crystal	symmetry	system	method	calculated band gap [eV]
Cu2ZnSiS3Te	Cm	(010)-oriented surface, 7.5 Å thick film	HSE06	2.83
YWN3	Cmcm	(001)-oriented surface, 12.0 Å thick film	HSE06	2.44
Au6AgIn3	P21/m	-	PBEsol	0.00
ordered InP0.2As0.8	Imm2	(100)-oriented surface, 8.5 Å thick film	HSE03	1.41
IrCo2Pt	R-3m	(11-20)-oriented surface, 4.0 Å thick film	HSE06	0.00
LaAgSeTe	R-3m	(11-20)-oriented surface, 11.8 Å thick film	mBEEF	1.90
MoRu2Ni2	Fmm2	-	SOGGA11	0.00
Pd2Ni	I4/mmm	-	PBEsol+SOC	0.00